DFT results

Crystal & Symmetry & System & Theory & Remark & Result \\
\hline
Hg₂STe & P3m1 & - & Stillinger-Weber (force field) & - & mean atomic volume 29.0 A^3/atom \\
Li₂AgP & Cmcm & - & PBE & - & softest optical mode frequency at q = 0 (negative if unstable) -63.38 cm^-1 \\
TiTaO₄ & I4₁md & - & PBE & - & DOS within ~0.4 eV of EF 0.453 states/eV per atom; spin polarization near EF 63.67 %; largest atomic spin magnetic moment 0.674 μB; ΔE relative to Cmc21 -151.9 meV/atom \\
Hf₃TaTi₂N₆ & C2/m & - & r2SCAN & - & heat of formation -1.81 eV per atom \\
Ta₂Re₂S₇Se & P3m1 & - & PBE+D3(BJ) & - & DOS within ~0.4 eV of EF 0.705 states/eV per atom; spin polarization near EF 1.71 %; largest atomic spin magnetic moment 0.182 μB \\
TaNbN₂ & P6̄m2 & +3% biaxial strain in the (11-20) plane & PBE & - & calculated band gap 0.00 eV \\
CaSrTi₂O₆ & Fm3̄m & - & LDA & - & mean atomic volume 11.3 A^3/atom \\
HfSi3C4 & P3m1 & at 5 GPa & LAK & - & calculated minimum direct band gap 1.799 eV \\
HfZr3S8 & I-42m & at 0.5 GPa & HSE06@PBE & - & calculated band gap 2.04 eV \\
CaSbSe₃ & R3̄ & - & PBE+D3(BJ) & - & hole eff. mass (directional harmonic avg.) 1.121 m₀ \\
EuCuCd₄ & P6̄2m & - & PBE+U & - & net spin moment 1.24 μB/atom \\
HfSnS2Se2 & P3m1 & -3% biaxial strain in the (0001) plane & PET-OMat-S+D3(BJ) (machine-learned potential) & - & energy difference ΔE with respect to the unstrained lattice 20.87 meV/atom; avg. in-plane stress (+ = tension) -4.762 GPa \\
Au₄Si₃ & R3̄m & - & PBE+D3 & doubtful: it relaxed to a cell whose proportions differ from the given one's by over 8% & DOS within ~0.2 eV of EF 0.396 states/eV per atom \\
NiMn & Amm2 & at 10 GPa & PBEsol & - & DOS within ~0.4 eV of EF 1.281 states/eV per atom; largest atomic spin magnetic moment 1.555 μB \\
Rb2MgNiF6 & R-3m & - & r2SCAN & - & net spin moment 0.20 μB/atom \\
CaCuP & P63/mmc & -1.5% biaxial strain in the (0001) plane & r2SCAN & doubtful & DOS within ~0.2 eV of EF 0.096 states/eV per atom \\